Simulation summary

* CaSnGeO5 (space group C2/c): DFT-r2SCAN density 5.03 g/cm³, energy above competing phases -16 meV/atom, cohesive energy 5.23 eV/atom
* Bi<sub>3</sub>FeO<sub>6</sub> (space group Cmc2<sub>1</sub>): DFT-r2SCAN largest atomic moment 3.59 μB, magnetisation 0.00 T, lead of parallel spins over the best other order -6 meV per magnetic atom
* Co4Ni (space group I4/m): DFT-r2SCAN shear modulus 86 GPa, Young's modulus 228 GPa
* Ag<sub>2</sub>CuSbS<sub>4</sub> (space group I-42m), (103) slab: r2SCAN+rVV10 (remark: perhaps lowered by a distortion) surface energy 0.55 J/m²
* ZrPtZn5 (space group P4/mmm), (102) surface: DFT-r2SCAN surface energy 1.53 J/m²
* Al2SeO6 (space group P42/mnm): HSEsol net magnetic moment 0.00 μB per atom
* Ti2ON2 (space group P1), Co on Ti's site: the study of a defect in HSE06 (with r2SCAN's lattice and size correction) defect's donor level by HSE06, below the conduction-band bottom 0.92 eV, defect's acceptor level by HSE06, above the valence-band top 1.23 eV, defect's deepest level by HSE06, from the nearer band edge 0.92 eV
* AgBiS (space group Pnma): r2SCAN+rVV10 density 6.99 g/cm³, energy above competing phases 175 meV/atom, cohesive energy 3.01 eV/atom